Simulation summary

Q: What does r²SCAN with HSE06 band edges give for Mg_Al in K2LiAlH6 [R-3m, No. 166] (site 3a at 0 0 0, in equilibrium with the phases into which the crystal would decompose)?
A: The energy of formation for net charge +1 with the electron chemical potential at the VBM is 0.39 eV and the energy of formation for net charge -1 with the electron chemical potential at the VBM is 3.02 eV.

Task: estimate the DFT-HSE06 result for Mg_Sr in Sr2MgMoO6 [I4/m, No. 87].
Answer: (2+/3+) CTL above the VBM 0.69 eV, (2+/3+) CTL below the CBM 2.85 eV, (0/2+) CTL above the VBM 1.21 eV and (0/2+) CTL below the CBM 2.34 eV

Q: What does DFT-r2SCAN give for the (10-1) surface of ordered Sc2Te0.5Se0.5 [P21/m, No. 11] (top layer Te, then Sc)?
A: The E_vac − EF is 3.16 eV.

Q: What does DD-RSH-CAM give for H_i in Zn3Te2Se [Cc, No. 9]?
A: The (-/+) CTL above the VBM is 1.35 eV and the (-/+) CTL below the CBM is 1.38 eV.

Q: What does DFT-HSE06 give for the (10-10) surface of Sr5Nb4O15 [P-3c1, No. 165] (top layer O, then Sr2NbO2, from the bulk band edges)?
A: The electron affinity is 2.54 eV.

Task: estimate the DFT-r2SCAN result for a nearest-neighbor Y_Ca–V_F pair in fluorite CaF2 (remark: at or just beyond a band edge in HSE06).
Answer: (2-/-) CTL above the VBM 8.39 eV

Q: What does DFT-r2SCAN give for the (10-10) surface of LaScNi2Ga2 [P-3m1, No. 164] (top layer half a plane of LaSc, then NiGa)?
A: The mean E_surf is 1.60 J/m² and the half the trace of the mean surface stress tensor (tensile positive) is 0.9 N/m.

Task: estimate the r²SCAN+rVV10 result for the (010) surface of Sr3Se2S [Immm, No. 71] (top layer Sr3Se2S, then Sr3Se2S, from the bulk band edges).
Answer: electron affinity 2.15 eV

Q: What does r²SCAN+rVV10 give for Ag at infinite dilution in 1T'-MoTe2 (remark: it replaces Te)?
A: The heat of solution ΔH_sol at the solubility limit is 1.33 eV and the volume change is -5.0 Å³ per solute atom.

Task: estimate the HSE06 on a learned potential's paths result for silver interstitial migration in 2H-AgCoO2 [P63/mmc, No. 194] (ion charge: 1, path: the easiest).
Answer: activation barrier for hopping 0.13 eV

Q: What does r²SCAN with HSE06 band edges give for Zn_In in tetragonal In2S3 (site 8e at 0 0.25 0.2)?
A: The free-to-bound emission linewidth at 300 K (electron capture in charge state 0) is 0.48 eV.

Q: What does r²SCAN+rVV10 with HSE06 band edges give for Br_Se in InSe3 [P1, No. 1] (site 1a at 0.56 0.9 0.86)?
A: The (-/+) CTL above the VBM is 0.94 eV and the (-/+) CTL below the CBM is 0.46 eV.